Computed values

r²SCAN gives Na2Ga2S3Se (C2, no. 5) a CBM effective mass of 0.29 m0.
r²SCAN predicts that Cu2MnI4 (I-42m, no. 121) has a CBM effective mass of 2.38 m0.
r²SCAN predicts that LaAgF4 (P4/mmm, no. 123) has a CBM effective mass of 0.57 m0.
r²SCAN gives GaAlB2P4 (Cm, no. 8) a CBM effective mass of 0.37 m0.
r²SCAN gives AuRhS2 (R-3m) a CBM effective mass of 0.35 m0.
HLE16 predicts that Sr2ZnO2I2 (C2/m, no. 12) has a CBM effective mass of 0.47 m0.
rVV10 gives CaMgSbI (R-3m, no. 166) a CBM effective mass of 0.37 m0.
HSE gives CuBiHfS4 (Imma) a CBM effective mass of 0.41 m0.
SCAN gives RbBTiO4 (F-43m) (remark: doubtful) a CBM effective mass of 4.63 m0.
DFT-LDA predicts that Na2AlI3 (Immm, no. 71) has a CBM effective mass of 0.29 m0.
HSE gives MgGa2SnO6 (R3, no. 146) a CBM effective mass of 0.27 m0.
HSE gives SrB2O4 (Cccm, no. 66) a CBM effective mass of 0.86 m0.
GGA-PBEsol predicts that Cu2GaBS4 (I-4, no. 82) (remark: doubtful) has a CBM effective mass of 0.27 m0.
MS-PBEl gives LiGaSe2 (P3m1) a CBM effective mass of 0.14 m0.
r²SCAN gives CdZn3S2Se2 (Amm2) a CBM effective mass of 0.15 m0.
r²SCAN predicts that Cu2MgGeSe4 (I-42m, no. 121) has a CBM effective mass of 0.09 m0.
DFT-LDA predicts that Pb5SSe2Te2 (R3m, no. 160) (remark: doubtful: the gap is so narrow that the bands may be inverted) has a CBM effective mass of 0.10 m0.
r²SCAN gives Al4PAsSb2 (R3m, no. 160) (remark: doubtful) a CBM effective mass of 0.36 m0.
MN15-L gives AuGaS2 (P42/m, no. 84) a CBM effective mass of 1.67 m0.
GLLB-SC gives Si2Te3S (C2, no. 5) a CBM effective mass of 0.76 m0.
r²SCAN gives CaPb4Se3S2 (Cm) (remark: doubtful) a CBM effective mass of 0.25 m0.
r²SCAN predicts that Zn2Ga2O5 (R3m, no. 160) has a CBM effective mass of 0.23 m0.
GGA-PBEsol predicts that BaSr3H4P4 (Imm2, no. 44) has a CBM effective mass of 0.57 m0.
r²SCAN+D3(BJ) predicts that InGa3Te2Se2 (R3m) has a CBM effective mass of 0.12 m0.
r²SCAN+rVV10 gives Y2Br4ICl (Cm, no. 8) (remark: doubtful) a CBM effective mass of 0.97 m0.
r²SCAN gives RbNaAg2Se2 (P-3m1, no. 164) a CBM effective mass of 0.08 m0.
r²SCAN predicts that Mg2VN3 (C2/c, no. 15) has a CBM effective mass of 1.05 m0.
r²SCAN+D3(BJ) gives AuSeO3 (P-1, no. 2) (remark: doubtful) a CBM effective mass of 0.71 m0.
GGA-PBEsol predicts that Sr5MgSe5S (Cm, no. 8) (remark: doubtful) has a CBM effective mass of 0.39 m0.
HISS gives Sc2SnS4 (C2/m) a CBM effective mass of 0.39 m0.
rev-vdW-DF2 gives Ba3SrSi2S8 (C2, no. 5) a CBM effective mass of 1.05 m0.
HSE gives Na2YAgI2Br4 (P1, no. 1) a CBM effective mass of 0.91 m0.